UPd2Si2 in I4/mmm, biaxial ε∥ = +2.4%, (001) plane by GGA-PBEsol => lattice parameter a 4.096 Å, c-axis lattice parameter 9.995 Å, crystal density 10.04 g/cm3, mean distance to the closest neighbouring atom 2.522 Å, shortest bond length from Si to its first coordination sphere 2.294 Å, maximum distance from Si to its first-shell neighbors 2.454 Å [experimental value: unstrained UPd2Si2 (ThCr2Si2 type, I4/mmm): a = 4.121 Å]
ordered AlGaS2.5Se0.5 in C2, biaxial ε∥ = -1.5%, (001) plane by HSE => lattice parameter a 10.53 Å, b lattice parameter 6.021 Å, c-axis lattice parameter 6.679 Å, crystal density 4.049 g/cm3, mean distance to the closest neighbouring atom 2.367 Å, shortest bond length from Se to its first coordination sphere 2.483 Å